Simulation summary

RhPdIn2 in #123, relaxed from P4/mmm polymorph 1 by DFT (r2SCAN) -> lattice constant a 6.241 Å, lattice constant c 6.959 Å, density 10.76 g/cm³, mean distance to the nearest neighbour 2.802 Å, shortest distance from Rh to another atom 2.796 Å
ordered W0.5Mo0.5Si2C3 in #156 by DFT (r2SCAN) -> lattice constant a 3.096 Å, lattice constant c 16.18 Å, density 5.739 g/cm³, mean distance to the nearest neighbour 1.909 Å
NiPdZn10 in Imm2, +0.75% uniaxial strain along [010] by DFT (r2SCAN) -> lattice constant a 8.124 Å, lattice constant b 8.581 Å, lattice constant c 4.654 Å, density 8.383 g/cm³, mean distance to the nearest neighbour 2.609 Å, shortest distance from Zn to its first shell of neighbours 2.599 Å
TiV2CrN4 in #10 by DFT-PBEsol -> lattice constant a 5.006 Å, lattice constant b 2.916 Å, lattice constant c 5.048 Å, density 6.171 g/cm³, mean distance to the nearest neighbour 2.048 Å
Zr3AlO in #63 by DFT (r2SCAN) -> lattice constant a 3.390 Å, lattice constant b 11.43 Å, lattice constant c 8.901 Å, density 6.098 g/cm³, mean distance to the nearest neighbour 2.405 Å, shortest distance from Al to its first shell of neighbours 2.828 Å
CaZrSiGeO7 in #1, (001) in-plane biaxial strain of -1.6% by hybrid DFT (HSE06) -> lattice constant a 4.711 Å, lattice constant b 5.505 Å, lattice constant c 5.653 Å, density 4.077 g/cm³, mean distance to the nearest neighbour 1.760 Å, shortest distance from Ca to its first shell of neighbours 2.275 Å
PtPd3Ni2Si3 in #38, (001) in-plane biaxial strain of +0.75% by DFT (r2SCAN) -> lattice constant a 3.602 Å, lattice constant b 10.63 Å, lattice constant c 6.235 Å, density 9.963 g/cm³, mean distance to the nearest neighbour 2.365 Å, shortest distance from Pd to its first shell of neighbours 2.371 Å
Cu2CdSiSe3Te in Cm, at 0.5 GPa by DFT-PBEsol -> lattice constant a 8.206 Å, lattice constant b 8.161 Å, lattice constant c 6.821 Å, density 5.679 g/cm³, mean distance to the nearest neighbour 2.400 Å, mean distance from the Cu site to its 4 nearest neighbours 2.425 Å
CaLaGaSn in Amm2 by DFT (r2SCAN) -> lattice constant a 4.356 Å, lattice constant b 4.737 Å, lattice constant c 11.41 Å, density 5.181 g/cm³, mean distance to the nearest neighbour 3.015 Å
RhSn2 in #64, -1% strain applied along the [100] axis by DFT (r2SCAN) -> lattice constant a 12.18 Å, lattice constant b 6.346 Å, lattice constant c 6.337 Å, density 9.227 g/cm³, mean distance to the nearest neighbour 2.754 Å, shortest distance from Rh to its first shell of neighbours 2.743 Å [measured: unstrained RhSn2 (CoGe2 type): density 9.39 g/cm³ (low-temperature form)]
YCu2Sn2 in #129, (001) in-plane biaxial strain of -2% by DFT (r2SCAN) -> lattice constant a 4.255 Å, lattice constant c 10.99 Å, density 7.569 g/cm³, mean distance to the nearest neighbour 2.682 Å, shortest distance from Sn to its first shell of neighbours 2.484 Å, longest distance from Sn to its first shell of neighbours 2.642 Å
MnPtPdSn in #216, pressurized to 4 GPa by DFT-PBEsol -> lattice constant a 6.291 Å, density 12.68 g/cm³, mean distance to the nearest neighbour 2.724 Å, mean distance from the Pd site to its 8 nearest neighbours 2.724 Å